clean TiN(100) surface, surface Ti atom (bonded to 5 N and H; 0.1 Å below the adsorbate-free surface's top heavy atom) beside the adsorbed product of the step Si2H6 → SiH3* + SiH3*, adsorbed at a surface density of 0.86 × 10¹⁴ per cm² by r2SCAN+rVV10 (remark: the product may have lower forms) → shortest bond length Ti-N 2.01 Å, longest bond length Ti-N 2.26 Å, bond length Ti-H 2.12 Å